Simulation summary

HSE06 predicts that rhombohedral PbZnO3 (R32) (ordered, space group R32, 57% unlike pairs) has an energy relative to the ordered R3c structure of 8.644 meV per atom.